Simulation summary

Within RPBE, ordered Ta<sub>0.5</sub>Nb<sub>0.5</sub> (space group Cmmm, no. 65) (keeping the TaMo lattice) is found to have an electronic DOS in a window of about ±0.2 eV centered on the Fermi energy of 1.280 states/eV per atom and a Fermi velocity averaged over the Fermi surface of 5.714 10⁵ m/s. TiNbCN (space group P4/mmm) was studied in AM05, where its electronic DOS in a window of about ±0.2 eV centered on the Fermi energy equals 0.382 states/eV per atom and its Fermi velocity averaged over the Fermi surface equals 7.180 10⁵ m/s. CoNi<sub>3</sub>Si<sub>4</sub> (space group R3, no. 146) (biaxially strained by +3% in the (0001) plane) was studied in r²SCAN, where its electronic DOS in a window of about ±0.2 eV centered on the Fermi energy equals 0.292 states/eV per atom. ordered GaP<sub>0.5</sub>Sb<sub>0.5</sub> (space group Cm, no. 8) was studied in LDA, where its electronic DOS in a window of about ±0.2 eV centered on the Fermi energy equals 0.346 states/eV per atom.